(100) surface of β-ZrF<sub>4</sub>, ligand transfer F* + Hacac → acac* + HF, which hands acac to a top Zr atom (originally bonded to 6 F), 1.54 nm² supercell by rev-vdW-DF2//r2SCAN+rVV10 (remark: not checked against measurements) => adsorption energy before reaction (negative if bound) -1.56 eV, reaction energy ΔE = E(separated products) − E(separated reactants) -0.77 eV, ΔE<sub>rxn</sub> (separated reactants → adsorbed products, before desorption) -1.13 eV, energy change on desorption of the gaseous product 0.36 eV, energy of the separated products relative to the separated reactants, in the most stable surface configuration found -0.87 eV
gaseous BMe2(OMe), name: methoxydimethylborane by binary-encounter-Bethe (BEB) theory on Hartree-Fock orbitals with an ωB97M-V threshold (remark: not checked against measurements) => total EI cross section (100 eV) 11.6 Å², total EI cross section (200 eV) 9.32 Å², total EI cross section (500 eV) 5.53 Å², total EI cross section (1000 eV) 3.36 Å²
amorphous phase of In-Ga-Zn-O with 1:3:6 cation stoichiometry, O atom (bonded to 1 Ga and 3 Zn; 3.15 Å from the defect) at an O vacancy (charge 0; the missing O was bonded to 1 Ga and 3 Zn; nearest metals Zn at 1.5 Å, Ga at 1.5 Å, Zn at 2.0 Å, Zn at 2.3 Å and Zn at 3.4 Å) by LAK on r2SCAN geometries (remark: such values missed their lab check; a learned potential made the glass) => ¹⁷O QCC (C_Q) -2.97 MHz
beta-Si<sub>3</sub>N<sub>4</sub> (P6<sub>3</sub>/m), P<sub>Si</sub> center, total magnetization (μB): 0 for q = +1, 1 for q = 0 by HISS (remark: one charge is never the lowest (negative U); from an extrapolated curve; such values missed their lab check) => Franck–Condon relaxation energy in charge state 0 after a vertical transition from charge state +1 1.40 eV, Huang–Rhys factor in charge state 0, starting from the geometry of charge state +1 22
α-AlF3(01-12) at its fivefold site, ligand transfer F* + GeCl4 → Cl* + GeFCl3, which hands Cl to a top Al atom (originally bonded to 5 F), 1.92 nm² cell by r2SCAN+rVV10 (remark: not checked against measurements; the ligand ends on another atom) => reaction energy ΔE = E(separated products) − E(separated reactants) 0.43 eV, energy change on desorption of the gaseous product 0.79 eV
reaction MoCp2* → Mo(Cp)* + (Cp)* on Si-terminated tetragonal MoSi2(112) by r2SCAN+rVV10//rev-vdW-DF2 (remark: this method puts whole depositions too far uphill; the surface itself rearranges) => ΔE of reaction with adsorbates at infinite separation -1.99 eV
amorphous RuO<sub>2</sub> film on Ru(0001) bearing 3.8 OH/nm² (model of the native oxide on Ru), reaction Ru(EtCp)2 → C14H17Ru* + H* (by C-H scission, on the surface's metal atoms; Ru(EtCp)2 = bis(ethylcyclopentadienyl)ruthenium) at a full inhibitor layer of (dimethylamino)trimethylsilane (bound by SiMe3(NMe2) + H* → SiC3H9* + C2H7N; 2.5 per nm²), less one molecule per cell,, 1.57 nm² periodic slab, gas held at 10 Pa by transition-state theory on optB88-vdW//r2SCAN+rVV10 (remark: not checked against measurements; from a constrained structure, not a true saddle; its electronic state is in doubt; one patch of a glass that a learned potential made; with estimated vibrations) => activation energy for reaction out of the adsorbed state from the Arrhenius equation at 250 °C 0.81 eV, decadic logarithm of the rate coefficient in s⁻¹ for reaction out of the adsorbed state at 250 °C 4.8, log10 of the forward turnover frequency in s⁻¹ at 250 °C, neglecting the reverse reaction 0.1
the reaction CH2CH* → C2H2* + H* on Si-terminated TiSi(210) (axes b < c < a) by harmonic transition-state theory on RPBE//rev-vdW-DF2 => log10 k<sub>fwd</sub> (s⁻¹) at 200 °C 4.4, log10 k<sub>fwd</sub> (s⁻¹) at 300 °C 5.9, log10 k<sub>fwd</sub> (s⁻¹) at 400 °C 6.9, log10 of the reverse rate constant in s⁻¹ at 300 °C, per site at unit coverages 7.1
C (Fd-3m), N on C's site next to O on C's site, charge +1, C3v symmetry, atom: the defect's N, with 3 C as neighbours by RPBE at r2SCAN's lattice => highest local vibrational mode (LVM) frequency with only this atom allowed to move 976 1/cm
gaseous disilazane by PBE0-D3(BJ)//ωB97X-D3(BJ) => vertical ionization potential 9.50 eV, adiabatic ionisation potential (AIP) 9.09 eV
reaction SiCl<sub>2</sub>(NCO)(g) + e⁻ → SiCl(NCO)(g) + Cl⁻(g) by ωB97M-V//ωB97X-D3(BJ) (remark: not checked against measurements) => thermochemical threshold at 0 K -0.84 eV
amorphous phase of In-Ga-Zn-O with 3:1:2 cation stoichiometry, In atom (bonded to 6 O; 2.68 Å from the defect) at interstitial H (charge +1; as a hydroxyl; nearest metals Zn at 2.3 Å, Zn at 2.5 Å, Zn at 2.5 Å, In at 2.6 Å and In at 2.7 Å) by r²SCAN (remark: such values missed their lab check, which had only other elements; a learned potential made the glass) => C_Q (e²qQ/h) of ¹¹⁵In -106 MHz, EFG asymmetry parameter η 0.19